First-principles data

[r²SCAN+rVV10] orthorhombic (Pca2_1) Hf0.5Zr0.5O2(001) ferroelectric capacitor with Ta-terminated TaN(111) electrodes at zero bias, 8 cation planes thick, ordered alloy, rock-salt TaN strained to fit the film, abrupt single-domain model, polarization counted from cubic fluorite, with 1/2 N added for each outermost cation at its top interface, polarized away from the top interface, planes counted from the interface that the polarization points away from (remark: not checked against measurements; an electrode reconstructed): DOS at the Fermi level in cation layer 1 = 0.051 per eV per cation, DOS at the Fermi level in cation layer 2 = 0.0020 per eV per cation, DOS at the Fermi level in cation layer 3 = 0.00028 per eV per cation, DOS at the Fermi level in cation layer 4 = 3.7e-05 per eV per cation, DOS at the Fermi level in cation layer 5 = 4.8e-05 per eV per cation, DOS at the Fermi level in cation layer 6 = 0.00063 per eV per cation